Crystal & Case & Method & Remark & Result \\
\hline
clean Ru(0001) & reaction [C7H5O2]* + Ru(tmm)(CO)3 → [C7H5O2]Ru(tmm)(CO)2* + CO (Ru(tmm)(CO)3 = tricarbonyl(trimethylenemethane)ruthenium) at a full inhibitor layer of benzoic acid (bound by PhCOOH → C7H5O2* + ½ H2; 1.9 per nm²), cell footprint 1.57 nm², gas pressure set to 10 Pa & transition-state theory on rev-vdW-DF2//r²SCAN+rVV10 & not checked against measurements; an unconfirmed saddle; with estimated vibrations & log10 of the net rate per site in s⁻¹, ignoring competing reactions (150 °C) -16.9; log10 of the net rate per site in s⁻¹, ignoring competing reactions (250 °C) -13.9; log10 of the net rate per site in s⁻¹, ignoring competing reactions (350 °C) -11.8 \\
bare TiN(100) & reaction Ru(cymene)(chd) → Ru(cymene)* + chd* (Ru(cymene)(chd) = (1,3-cyclohexadiene)(p-cymene)ruthenium) at a full inhibitor layer of acetic acid (bound by AcOH → C2H3O2* + ½ H2; 5.6 per nm²), 1.78 nm² cell & r²SCAN+rVV10 & not checked against measurements; a surface atom is drawn up, over an unknown barrier; from a constrained structure, not a true saddle; its electronic state is in doubt; the inhibitors move aside, over an unknown barrier & transition-state energy (relative to the separated reactants) 5.77 eV; activation barrier (from the adsorbed state) 6.45 eV \\
clean W(110) & H2O adsorbed on a full inhibitor layer of benzenethiol (bound by PhSH → C6H5S* + ½ H2; 2.0 per nm²), 1.48 nm² supercell & transition-state theory on optB88-vdW//r²SCAN+rVV10 & r2SCAN+rVV10 missed its lab check on layers' densities and losses & Arrhenius activation energy of molecular desorption (250 °C) 0.20 eV; log10 of the rate constant of molecular desorption in s⁻¹ (150 °C) 12.1; log10 of the rate constant of molecular desorption in s⁻¹ (250 °C) 12.5; log10 of the rate constant of molecular desorption in s⁻¹ (350 °C) 12.8; log10 of the rate constant of molecular desorption in s⁻¹ (450 °C) 13.0 \\
w-CoO(0001) with a bridging OH density of 5.7 × 10¹⁴ cm⁻² (Co native oxide model) & reaction Ru(PhEt)(Et-chd) → Ru(PhEt)* + Et-chd (Ru(PhEt)(Et-chd) = (1-ethyl-1,4-cyclohexadiene)(ethylbenzene)ruthenium), 1.40 nm² supercell & r²SCAN+rVV10 & this method missed its lab check on barriers; a lower path may exist; crowded by its periodic images & activation barrier (from the adsorbed state) 1.31 eV \\
amorphous-like RuO$_2$ layer on Ru(0001) with 3.8 surface OH per nm² (modelling Ru's native oxide) & reaction C2H3O2* → CH3* + CO2 at a full inhibitor layer of acetic acid (bound by AcOH + OH* → C2H3O2* + H2O; 3.8 per nm²), 1.57 nm² supercell & transition-state theory on rev-vdW-DF2//r²SCAN+rVV10 & r2SCAN+rVV10 missed its lab check on layers' densities and losses; a higher saddle may lie on the way; a structure isn't fully relaxed; its electronic state is in doubt; one patch of a glass that a learned potential made & Arrhenius activation energy of the forward reaction (250 °C) 1.91 eV; log10 of the rate constant of the forward reaction in s⁻¹ (250 °C) -4.7; log10 of the reverse rate constant in s⁻¹ (250 °C) 5.0 \\
a-SiO$_2$ in the dried state (surface concentration of free OH: 1.4/nm²) with Si sites that are strained and exposed & reaction C6H6N* + H2 → aniline + H* at a full inhibitor layer of aniline (bound by aniline → C6H6N* + H*; 1.4 per nm²), cell footprint 1.45 nm², gas pressure set to 10 Pa & transition-state theory on r²SCAN+rVV10 & this method missed its lab check on layers' densities and losses; a higher saddle may lie on the way; a lower path may exist; one patch of a glass that a learned potential made; the slab has a lower form & log10 of the net rate per site in s⁻¹, ignoring competing reactions (150 °C) -24.8; log10 of the net rate per site in s⁻¹, ignoring competing reactions (250 °C) -19.5; log10 of the net rate per site in s⁻¹, ignoring competing reactions (350 °C) -16.0; log10 of the net rate per site in s⁻¹, ignoring competing reactions (450 °C) -13.4 \\
amorphous HfO$_2$ with 6.7 OH per 100 Å² of surface & HfCl4 adsorbed on a full inhibitor layer of FC6H4NH2 (bound by FC6H4NH2 + OH* → C6H5NF* + H2O; 3.3 per nm²), less one molecule per cell,, cell footprint 1.19 nm², gas pressure set to 10 Pa & transition-state theory on ωB97M-V//r²SCAN+rVV10 & not checked against measurements; one patch of a glass that a learned potential made; with estimated vibrations & log10 of the equilibrium fractional coverage by the intact molecule, ignoring reactions (250 °C) 0.0 \\
clean Cu(111) & reaction HfCp(NMe2)3 → C11H22HfN3* + H* (by C-H scission; HfCp(NMe2)3 = (cyclopentadienyl)tris(dimethylamido)hafnium) at a full inhibitor layer of butanoic acid (bound by nPrCOOH → C4H7O2* + ½ H2; 6.1 per nm²), cell footprint 1.48 nm², gas pressure set to 10 Pa & transition-state theory on optB88-vdW//r²SCAN+rVV10 & not checked against measurements; a surface atom is drawn up, over an unknown barrier; from a constrained structure, not a true saddle; the final products' energy is unknown; the inhibitors move aside, over an unknown barrier; with estimated vibrations & log10 of the net rate per site in s⁻¹, ignoring competing reactions (150 °C) -33.5; log10 of the net rate per site in s⁻¹, ignoring competing reactions (250 °C) -27.6; log10 of the net rate per site in s⁻¹, ignoring competing reactions (350 °C) -23.6 \\
amorphous InGaZnO$_4$ with 6.9 OH per 100 Å² of surface & reaction Hf(OtBu)4 → Hf(OtBu)3* + OtBu* (with one of the surface's OH pulled off it and onto the Hf in the product's settled form; Hf(OtBu)4 = tetrakis(tert-butoxo)hafnium), 2.33 nm² supercell & optB88-vdW//r²SCAN+rVV10 & not checked against measurements; one patch of a glass that a learned potential made; the slab has a lower form & reaction energy (from the separated reactants to the adsorbed products, with the surface annealed) -1.96 eV \\
amorphous Al$_2$O$_3$ with 7.2 OH per 100 Å² of surface & reaction O-H* + InCp → O-In* + CpH (InCp = (cyclopentadienyl)indium) at a full inhibitor layer of (dimethylamino)trimethylsilane (bound by SiMe3(NMe2) + H* → SiC3H9* + C2H7N; 2.7 per nm²), less one molecule per cell,, cell footprint 1.11 nm², gas pressure set to 10 Pa & transition-state theory on HSE06-D3(BJ)//r²SCAN+rVV10 & not checked against measurements; one patch of a glass that a learned potential made; the slab has a lower form; with estimated vibrations & Arrhenius activation energy of the reaction from the adsorbed state (250 °C) 0.76 eV; log10 of the rate constant of the reaction from the adsorbed state in s⁻¹ (250 °C) 5.1; log10 of the reverse rate constant in s⁻¹ (250 °C) 2.3; Arrhenius activation energy of desorption of the gaseous product (250 °C) 0.55 eV; log10 of the rate constant of desorption of the gaseous product in s⁻¹ (250 °C) 11.0; log10 of the reaction probability per collision (250 °C) -2.6 \\
hydrogen-terminated silicon (110) surface with one H atom on each topmost Si & reaction Si-H* + Si3H8 → Si-SiH3* + SiH3(SiH3), cell footprint 1.25 nm², gas pressure set to 10 Pa & transition-state theory on optB88-vdW//r²SCAN+rVV10 & r2SCAN+rVV10 missed its lab check on sticking probabilities & log10 of the net rate per site in s⁻¹, ignoring competing reactions (150 °C) -24.5; log10 of the net rate per site in s⁻¹, ignoring competing reactions (250 °C) -19.9; log10 of the net rate per site in s⁻¹, ignoring competing reactions (350 °C) -16.8; log10 of the net rate per site in s⁻¹, ignoring competing reactions (450 °C) -14.5 \\
clean Mo(110) & reaction MoO2Cl2 → MoO2Cl* + Cl* at a full inhibitor layer of pyridine (bound by pyridine → C5H4N* + ½ H2; 4.6 per nm²), 1.54 nm² supercell & optB88-vdW//r²SCAN+rVV10 & not checked against measurements; the adsorbed precursor is ionized, so this holds only at about one per cell & activation barrier (from the adsorbed state) 0.96 eV \\
hydroxylated wurtzite ZnO(0001) (5.6 bridging OH/nm²) & reaction MoF6 → MoF5* + F*, 1.08 nm² supercell & optB88-vdW//r²SCAN+rVV10 & r2SCAN+rVV10 missed its lab check on barriers; includes a rearrangement of the surface; other bonds change too; the polar slab has an unscreened field & activation barrier (from the adsorbed state) 0.19 eV \\
clean CoSi$_2$(111) whose top three atomic planes are Si, Co and Si, in that order & reaction HfCl4 → HfCl3* + Cl* at a full inhibitor layer of aniline (bound by aniline → C6H6N* + H*; 3.6 per nm²), less one molecule per cell,, 1.10 nm² supercell & r²SCAN+rVV10 & an unconfirmed saddle & Bader charge of the reacting Hf atom at the transition state 2.35 e; Bader charge of the reacting Cl atom at the transition state -0.66 e \\